Simulation summary

Q: What does harmonic transition-state theory on rev-vdW-DF2 give for the conversion of surface-bound IrCl(CO)3 and AlH3 into surface-bound Ir(CO)3 and AlH3Cl on Ir(111) (remark: this method missed its lab check on barriers; a bond is so stretched that an adsorbate may be little more than its pieces; the barrier may be far too high, as the path may not begin at the reactant's lowest pose; no saddle, as the path falls straight to the products)?
A: The log₁₀(k_1/s⁻¹), forward step, per site with θ = 1 for each adsorbed reactant, T = 200 °C is 5.9, the log₁₀(k_1/s⁻¹), forward step, per site with θ = 1 for each adsorbed reactant, T = 300 °C is 7.1, the log₁₀(k_1/s⁻¹), forward step, per site with θ = 1 for each adsorbed reactant, T = 400 °C is 7.9 and the base-10 logarithm of the per-site reverse rate constant in s⁻¹ at 300 °C and unit coverages is -4.0.

Q: What does rev-vdW-DF2 give for alpha-rhombohedral boron?
A: The highest phonon wavenumber, LO-TO splitting not included is 1175 1/cm, the phonon zero-point energy is 0.130 eV atom⁻¹ and the molar vibrational entropy at 298 K (per mole of formula units) is 5.6 J/(mol K).

Task: estimate the rev-vdW-DF2//r2SCAN+rVV10 result for the reaction Ru(tmm)(CO)3 → Ru(tmm)(CO)2* + CO (Ru(tmm)(CO)3 = tricarbonyl(trimethylenemethane)ruthenium) at a full inhibitor layer of (tert-butyl)(dimethylamino)dimethylsilane (bound by SiMe2(tBu)(NMe2) + H* → SiC6H15* + C2H7N; 2.1 per nm²) on amorphous SiO2 with 4.1 OH/nm² (1.45 nm² supercell) (remark: not checked against measurements; from a constrained structure, not a true saddle; one patch of a glass that a learned potential made; the slab has a lower form).
Answer: TS energy relative to separated reactants 1.69 eV, transition-state energy relative to the adsorbed state 2.27 eV and transition-state destabilization by the inhibitor (positive if raised), inhibited minus uninhibited surface at their respective best sites 0.61 eV

Task: estimate the RPBE at r2SCAN's lattice result for Si-site Hf complexed with Si-site C (Hf_Si–C_Si) in beta-silicon nitride (-1 charge state, slightly distorted from Cs to C1 symmetry).
Answer: d_min(C–N) at the defect 1.380 Å

Q: What does DFT (PBEsol) give for W grown pseudomorphically on Mo(100) (remark: the same calculation in r2SCAN+rVV10 missed its lab check on wetting)?
A: The formation energy per atom of monolayer 1 relative to the unstrained bulk metal (negative = wetting) is 0.40 eV, the per-atom energy of added monolayer 2 with the unstrained bulk metal as zero is 0.06 eV, the per-atom energy of added monolayer 3 with the unstrained bulk metal as zero is -0.02 eV, the formation energy of the first monolayer per unit area, from the bulk metal and the bare substrate is 0.66 J m-2, the first-layer binding energy per atom with respect to isolated gas-phase atoms (positive if bound) is 8.74 eV and the energy of the substrate-capped first monolayer relative to the uncapped overlayer, per film atom is -0.44 eV.

Q: What does LAK on r2SCAN geometries give for hydrogen-doped P6₃mc ZnO with 2.08% substitution on the oxygen sublattice (8.8×10²⁰ dopant atoms/cm³) (regular array of uncharged dopant atoms, r2SCAN-optimized cell of the undoped host, site point group 3m, spin-orbit effects omitted) (remark: the same calculation in HSE06 missed its lab check; another form is close in energy, and other methods may prefer it)?
A: The cc component of the optical mass tensor for undoped host bands rigidly filled to the same electron density is 0.427 mₑ and the rigid-band optical mass m*_opt perpendicular to c of the undoped crystal at matched electron density is 0.443 mₑ.

Q: What does optB88-vdW//r2SCAN+rVV10 give for the reaction O-H* + Hf(NMe2)4 → O-Hf(NMe2)3* + HNMe2 (Hf(NMe2)4 = tetrakis(dimethylamido)hafnium) at a full inhibitor layer of trichloro(propyl)silane (bound by Si(nPr)Cl3 + H* → SiC3H7Cl2* + HCl; 2.5 per nm²), less one molecule per cell, on amorphous HfO2 with 6.7 OH/nm² (1.19 nm² supercell) (remark: not checked against measurements; a surface atom is drawn up, over an unknown barrier; from a constrained structure, not a true saddle; one patch of a glass that a learned potential made; the top may be a constrained point on the way into the layer)?
A: The TS energy relative to separated reactants is -0.18 eV, the transition-state energy relative to the adsorbed state is 1.09 eV and the transition-state destabilization by the inhibitor (positive if raised), inhibited minus uninhibited surface at their respective best sites is 1.83 eV.

Q: What does r2SCAN-D4//ωB97X-D3(BJ) give for the gas-phase ion-pair formation e⁻ + Ta(NtBu)(NEtMe)3 → Ta(NtBu)(NEtMe)2⁻ + NEtMe⁺ (rearranged) + e⁻ (remark: not checked against measurements)?
A: The thermodynamic threshold energy at 0 K is 8.68 eV.

Task: estimate the binary-encounter-Bethe (BEB) theory on Hartree-Fock orbitals with an ωB97M-V threshold result for gaseous Zn(tBu) (name: (tert-butyl)zinc) (remark: not checked against measurements).
Answer: maximum total electron ionization cross section σ_max 14.2 Å² and electron energy E_max at peak ionization cross section 72 eV

Q: What does DFT (r2SCAN) give for the Σ19 (331)[1-10] symmetric tilt grain boundary in bcc Nb (remark: not checked against measurements; may depend on the cell's size)?
A: The separation energy per unit area with respect to the crystal's relaxed free surfaces is 3.72 J m-2.

Task: estimate the DFT (r2SCAN) result for an O atom (bonded to 3 In and 1 Ga; 2.89 Å from the defect) at an O vacancy holding one H (charge +1; as H on metal; the missing O was bonded to 1 In and 3 Ga; nearest metals Ga at 2.0 Å, Ga at 2.3 Å, Ga at 2.4 Å, In at 2.5 Å and Ga at 3.7 Å) in amorphous InGaZnO4 (remark: not checked against measurements; a learned potential made the glass; without the cell's charged background, about 0.2 eV higher per unit of positive charge; with the core hole its sign may differ).
Answer: ΔE_B(O 1s, initial state) with respect to the pristine-film O average 0.49 eV and change in the atom's initial-state O 1s binding energy on introducing the defect 0.39 eV

Q: What does RPBE//rev-vdW-DF2 give for the reaction Al(dmap)Cl2* → Al(dmap)Cl* + Cl* on Al/Ni-terminated NiAl(110) (dmap: 1-dimethylamino-2-propoxide) (remark: an adsorbate has partly split; the saddle has no imaginary mode on a rigid slab; the top lies below the separated reactants or products)?
A: The activation barrier relative to the adsorbed reactant is 0.02 eV.